DFT results

| formula | space group | system | functional | remark | result |
|---|---|---|---|---|---|
| Ti₆Co₇Al₁₆ | #225 | - | PET-OMat-S (machine-learned potential) | - | formation energy per atom -0.5 eV/atom |
| SrCaNCl | #160 | - | HSE | - | cell length a 3.765 Å; c-axis lattice parameter 20.53 Å; density 3.503 g/cm^3; mean NN distance 2.629 Å; smallest interatomic separation 2.482 Å |
| Ir4CuAl5 | P4/mmm | - | GGA-PBEsol | without LO-TO splitting | highest Γ-point phonon frequency 435 cm^-1 |
| Rh₈Sn(001) slab | #139 | 7.7 Å film | HSE | doubtful: it includes the strain energy of another functional's geometry | surface energy σ 2.3 J/m^2 |
| LiSr₂Fe₂N₃ | #15 | - | LDA | - | maximum spin magnetic moment on a single atom 2.108 μ_B |
| La2Y3Pt2 | P-1 | - | r²SCAN | - | density of states N(E) averaged over approximately E_F ± 0.4 eV 1.106 states/eV per atom |
| AuTeSe | #13 | neutral Au antisite on the Se site (AuSe), 24-atom cell | HISS | - | density of states N(E) averaged over approximately E_F ± 0.4 eV 0.179 states/eV per atom |
| orthorhombic inverse perovskite Sr₃SiO(001) slab | - | 10.6 Å film | GGA-PBEsol | - | EA 1.7 eV |
| Pt₃Pd₂Zn₄(0001) slab | #164 | 8.0 Å film | r²SCAN | - | electron work function 5.0 eV |
| ordered Sn₀.₅Ge₀.₅Te | - | sheet | HSE | doubtful | EA 3.1 eV |
| HfPt4S4Se6 | C2/m | sheet, 1 layer | rVV10 | - | EA 4.8 eV |
| ordered InAs₀.₈₇₅Sb₀.₁₂₅ | #115 | In-site Si (SiIn) (next to 3 As and 1 Sb), 1 in 16 | LDA | doubtful: it includes the strain energy of another functional's geometry | substitution energy E_sub 1.1 eV |
| La₂Y₂Sc₂O₉ | #8 | neutral Y antisite on the La site (YLa) (site 1 of 2), 30-atom cell | vdW-DF-C09 | - | calculated max. energy gap near E_F 3.739 eV; calculated E_gap (HOMO-LUMO) 3.739 eV |
| strontium hydride iodide | #129 | sheet, 1 layer | r2SCAN+D3(BJ) | - | EA 2.3 eV |
| ordered Ta₁.₅Nb₀.₅O₅ | #6 | - | rSCAN | doubtful: it includes the strain energy of another functional's geometry | Ta₂O₅–Nb₂O₅ mixing energy (Pbam endmembers as reference) 0.315 meV per atom |
| PdCu₈(100) slab | #139 | 3.8 Å film | HISS | doubtful: it includes the strain energy of another functional's geometry | surface energy σ 1.5 J/m^2 |
| Mg₃La₃Cu₃As₅P | #157 | - | mBJ | - | calculated band-gap energy 0.9 eV |
| Sc2WBiO8 | Cmmm | (010) surface, 6.9 Å film | GGA-PBEsol | - | surface energy σ 0.5 J/m^2 |
| TiMo8 | I4/mmm | (100) surface, 9.4 Å film | vdW-DF3-opt1 | - | density of states N(E) averaged over approximately E_F ± 0.2 eV 0.852 states/eV per atom |
| Hf2Zr3C2N3 | I4/mmm | (110) surface, 4.6 Å film | HSE | - | density of states N(E) averaged over approximately E_F ± 0.2 eV 0.329 states/eV per atom |
| NaAg₂PS₄ | #121 | P-site As (AsP), 1 in 4 | HSE | - | substitution energy E_sub 0.9 eV |
| Ga₆AlAs₆Sb | #160 | neutral As-site vacancy (VAs) (site 5 of 6), 42-atom cell | LDA | - | calculated E_gap (HOMO-LUMO) 0.000 eV |
| Au₄InSn₂(010) slab | #55 | 15.6 Å film | GGA-PBEsol | - | electron work function 4.4 eV |
| YCuSi | #129 | Si-site Pb (PbSi), 1 in 8 | HSE | - | substitution energy E_sub 0.8 eV |